Computed values

* ZrPd4Pt in Cmmm: r²SCAN average Bader charge of Zr 1.88 e, average Bader charge of Pd -0.27 e, average Bader charge of Pt -0.79 e
* Bi<sub>2</sub>Ca<sub>6</sub>NS in Fm-3m: r²SCAN+rVV10 average Bader charge of Ca 1.35 e, average Bader charge of Bi -2.20 e, average Bader charge of N -2.07 e, average Bader charge of S -1.62 e
* potassium cobalt zirconium sulfide (KCoZrS<sub>3</sub>) in P2<sub>1</sub>/m: r²SCAN average Bader charge of K 0.84 e, average Bader charge of Co 0.56 e, average Bader charge of Zr 2.11 e, average Bader charge of S -1.17 e
* barium chromium oxide (BaCr<sub>2</sub>O<sub>4</sub>) in Pmmn: r²SCAN+U average Bader charge of Ba 1.58 e, average Bader charge of Cr 1.83 e, average Bader charge of O -1.31 e